Within r2SCAN+rVV10, triclinic Cu2SiO3(SeO3) (P-1, triclinic) is found to have a calculated bandgap energy of 1.2 eV.

rhombohedral ZnNiO2 (R-3m, rhombohedral) was studied in r2SCAN+U, where its calculated bandgap energy equals 2.3 eV.